| crystal | case | method | restoring force F acting on the recoiling Ni atom at 12.95 fs [eV/Å] | restoring force F acting on the recoiling Ni atom at 23.6 fs [eV/Å] | restoring force F acting on the recoiling Ni atom at 37.53 fs [eV/Å] | restoring force F acting on the recoiling Ni atom at 50.78 fs [eV/Å] | restoring force F acting on the recoiling Ni atom at 69.83 fs [eV/Å] | restoring force F acting on the recoiling Ni atom at 93.97 fs [eV/Å] |
|---|---|---|---|---|---|---|---|---|
| uncovered Ni(111) substrate | recoil ejection of Ni from the surface, Ni PKA (outermost, 9 Ni–Ni bonds to the surface), E_PKA = 6.479 eV at 0° to the outward normal, 0.62 nm² cell, 0 K, 1 trajectory | r2SCAN molecular dynamics | 1.95 | 1.75 | 2.23 | 2.21 | 1.76 | 1.15 |